DFT results

crystal, theory, remark, result
Pd_Pt point defect in suspended monolayer 1T-PtS₂, HSE06, -, "stable charge state at midgap Fermi level 0.00 e; stable charge state, max. 0.00 e; q_min (stable charge states) -1 e"
free-standing 2H-WSe₂ monolayer with an Co interstitial inside the layer, HSE06, -, "stable charge state at midgap Fermi level 0.00 e; stable charge state, max. 0.00 e; q_min (stable charge states) -1 e"
Fe substitutional at the W site of freestanding single-layer 2H-WS₂, r2SCAN+rVV10, -, stable charge state at midgap Fermi level 0.00 e
Cl_ads on free-standing monolayer penta-PdS₂, dielectric-dependent range-separated hybrid r2SCAN, -, "stable charge state at midgap Fermi level 0.00 e; stable charge state, max. 1 e; q_min (stable charge states) -1 e"
adatom of H on free-standing monolayer MoS2 (2H) under 2% biaxial tension, r2SCAN+rVV10, -, stable charge state at midgap Fermi level 1 e
Bi_S point defect in suspended monolayer 1T-HfS₂, rev-vdW-DF2, a further charge may be stable, stable charge state at midgap Fermi level 1 e
N on Sb's site in free-standing monolayer antimonene (buckled honeycomb), rev-vdW-DF2, -, stable charge state at midgap Fermi level 0.00 e
Re_Pt point defect in suspended monolayer 1T-PtSe₂, rev-vdW-DF2, -, stable charge state at midgap Fermi level 0.00 e